Computed values

Calculations on the reaction Rh(acac)(CO)2(g) + 49/4 O3(g) → Rh(s) + 7 CO2(g) + 5/4 H2(g) + 49/4 O2(g) + 9/4 H2O(g) (acac: acetylacetonate) with optB88-vdW//rev-vdW-DF2 (remark: this method missed its lab check, putting depositions too far uphill) yield a ΔE<sub>rxn</sub> (electronic) of -42.17 eV, a free energy of reaction, ΔG<sub>r</sub>, at 200 °C and a partial pressure of 1 bar for each gas of -48.38 eV, a free energy of reaction, ΔG<sub>r</sub>, at 300 °C and a partial pressure of 1 bar for each gas of -49.67 eV and a free energy of reaction, ΔG<sub>r</sub>, at 400 °C and a partial pressure of 1 bar for each gas of -50.93 eV. Calculations on the reaction Ru(MeCp)2(g) + 31 O3(g) → Ru(s) + 12 CO2(g) + 31 O2(g) + 7 H2O(g) with r2SCAN+rVV10//rev-vdW-DF2 (remark: this method missed its lab check, putting depositions too far uphill) yield a ΔE<sub>rxn</sub> (electronic) of -119.50 eV, a free energy of reaction, ΔG<sub>r</sub>, at 200 °C and a partial pressure of 1 bar for each gas of -131.40 eV, a free energy of reaction, ΔG<sub>r</sub>, at 300 °C and a partial pressure of 1 bar for each gas of -134.01 eV and a free energy of reaction, ΔG<sub>r</sub>, at 400 °C and a partial pressure of 1 bar for each gas of -136.54 eV. Calculations on the reaction Mo(PhMe)2(g) + 7 chd(g) → Mo(s) + 28/3 C6H6(g) + 8 H2(g) (chd: 1,3-cyclohexadiene) with optB88-vdW//rev-vdW-DF2 (remark: this method missed its lab check, putting depositions too far uphill) yield a ΔE<sub>rxn</sub> (electronic) of -1.98 eV, a free energy of reaction, ΔG<sub>r</sub>, at 200 °C and a partial pressure of 1 bar for each gas of -8.87 eV, a free energy of reaction, ΔG<sub>r</sub>, at 300 °C and a partial pressure of 1 bar for each gas of -9.97 eV and a free energy of reaction, ΔG<sub>r</sub>, at 400 °C and a partial pressure of 1 bar for each gas of -11.09 eV. Calculations on the reaction Ir(acac)(CO)2(g) + 12 N2O(g) → Ir(s) + 7 CO2(g) + 3/2 H2(g) + 12 N2(g) + 2 H2O(g) (acac: acetylacetonate) with optB88-vdW//rev-vdW-DF2 (remark: this method missed its lab check, putting depositions too far uphill) yield a ΔE<sub>rxn</sub> (electronic) of -29.18 eV, a free energy of reaction, ΔG<sub>r</sub>, at 200 °C and a partial pressure of 1 bar for each gas of -36.38 eV, a free energy of reaction, ΔG<sub>r</sub>, at 300 °C and a partial pressure of 1 bar for each gas of -37.70 eV and a free energy of reaction, ΔG<sub>r</sub>, at 400 °C and a partial pressure of 1 bar for each gas of -39.05 eV.